Computed values

Formula; Space group; Theory; Result
Ni2Rh3Pt3; Pmmm; r²SCAN; site moments (Ni) 1.02 μB
CaMnTi(PO4)3; Cc, no. 9; r²SCAN+U; "gap slope with pressure -0.2 meV/GPa; theoretical gap slope with log volume 0.03 eV; theoretical least direct gap slope with log volume 0.03 eV; log moment slope with log volume 0.17; hydrostatic bulk modulus 129 GPa"
ScZr2Ga2; P4/mbm, no. 127; r²SCAN; "mean spins with what they induce (Sc) 0.48 μB; mean spins with what they induce (Zr) 0.28 μB"
La2Pt7Al12; P-6, no. 174; r²SCAN; "plasma frequency 3.34 eV; rms Fermi velocity 5.53 ×10⁵ m/s; resistivity times mean free path 25.6 ×10⁻¹⁶ Ω m²; lowest plasma frequency 2.02 eV; highest plasma frequency 5.03 eV; resistivity times mean free path along best axis 12.0 ×10⁻¹⁶ Ω m²"
Li2Mn2As2H; I4/mmm; r²SCAN; "mean Bader charge (Li) 0.89 e; mean Bader charge (Mn) 0.77 e; mean Bader charge (As) -1.37 e; mean Bader charge (H) -0.57 e"
Y2Cu2Sn; Cmmm, no. 65; r²SCAN; formation energy -0.51 eV/atom
AgGa; R-3m, no. 166; r²SCAN; "reflectance (450 nm) 78 %; reflectance (550 nm) 79 %; reflectance (633 nm) 80 %; reflectance (650 nm) 80 %"
Ti6PtSb2; P-62m, no. 189; r²SCAN; "electrons per atom (filled shells, Sb 5p) 3.8; band centre from the Fermi level (filled shells, Sb 5p) -3.90 eV"
Na3ScCr2S6; C2/m, no. 12; r²SCAN; distance to the next valence band of its spin 0.00 eV
LaCuGa4; Cmcm, no. 63; r²SCAN; "field gradient Vzz (La) -4.23 ×10²¹ V/m²; field gradient's asymmetry (La) 0.78; quadrupole coupling size (La) 21.1 MHz; highest NQR line (La) 4.22 MHz; field gradient Vzz (Cu) 0.50 ×10²¹ V/m²; field gradient's asymmetry (Cu) 0.39"
Li2CdI4; I-4, no. 82; r²SCAN+rVV10; volume 35.6 Å³/atom
Sr2PdAl3; P63/mmc; r²SCAN; "absorption of a small sphere in water (400 to 700 nm) 18 μm²/μm³; absorption of a small sphere in water (700 to 1350 nm) 7.1 μm²/μm³"
MnV(PO4)2; P1; r²SCAN+U; "mean Bader basin volume (Mn) 10.3 Å³; mean Bader basin volume (V) 7.1 Å³; mean Bader basin volume (P) 2.8 Å³; mean Bader basin volume (O) 15.2 Å³"
La2Mo2O9; P1, no. 1; r²SCAN shifted to the HSE06 gap; "onset of direct absorption at 1 per μm 4.54 eV; theoretical onset above band gap 0.06 eV; onset of direct absorption at 10 per μm 4.84 eV; direct absorption at 589 nm 0.00 per μm; efficiency of an ideal solar cell 0.5 μm thick by direct absorption 0.0 %"
Li4AgNp3Se8; R-3m; r²SCAN; net magnetic moment 0.62 μB/atom
Mn2(PO4)(P2O7); P-1, no. 2; r²SCAN+U; "mean Bader basin volume (Mn) 7.3 Å³; mean Bader basin volume (P) 2.8 Å³; mean Bader basin volume (O) 14.6 Å³"
Au2Se; Pn-3m, no. 224; r²SCAN+rVV10; "energy above hull 166 meV/atom; cohesive energy 3.34 eV/atom; density 9.43 g/cm³; formation energy with spin-orbit coupling 0.145 eV/atom"
ZrNbRh6; P6_3/mmc, no. 194; r²SCAN; "interband ε2 (0.5 eV) 103; interband ε2 (0.75 eV) 68; interband ε2 (1 eV) 47; interband ε2 (1.25 eV) 33; interband ε2 (1.5 eV) 29; interband ε2 (2 eV) 32"
Mg8Ag2Al; Imm2, no. 44; r²SCAN; "reflectance (450 nm) 83 %; reflectance (550 nm) 82 %; reflectance (633 nm) 82 %; reflectance (650 nm) 82 %"
BaNiF6; R-3m, no. 166; r²SCAN+U; "hole mass (in the ab plane) 2.9 m_e; hole mass (along c) 11 m_e"
NdRe2; P6_3/mmc, no. 194; r²SCAN; "colour CIELAB (L*) 83; colour CIELAB (a*) -1; colour CIELAB (b*) 4; colour CIELAB (C*) 4"
CoNi3Pt12; P4/mmm; r²SCAN; "mean Bader basin volume (Co) 9.7 Å³; mean Bader basin volume (Ni) 9.9 Å³; mean Bader basin volume (Pt) 15.9 Å³"
YRhH3; Cmcm, no. 63; r²SCAN; theoretical band gap 0.00 eV
RaCO3; Pnma, no. 62; r²SCAN; "energy above hull 0.0 meV/atom; cohesive energy 5.91 eV/atom; density 5.73 g/cm³; formation energy with spin-orbit coupling -2.384 eV/atom"